Within r²SCAN+rVV10, a-Hf0.4Si0.34Al0.26O1.87 (remark: a learned potential made the glass; this method failed its lab check; its conductivities tend to be low) is found to have an Allen–Feldman thermal conductivity κAF at 300 K of 0.725 W/m-K and a thermal diffusivity coefficient at 300 K of 0.328 mm²/s. a-Nb0.69Ti0.31O2.345 was studied in r²SCAN+rVV10 (remark: a learned potential made the glass; this method failed its lab check; its conductivities tend to be low), where its Allen–Feldman thermal conductivity κAF at 300 K equals 0.854 W/m-K and its thermal diffusivity coefficient at 300 K equals 0.386 mm²/s.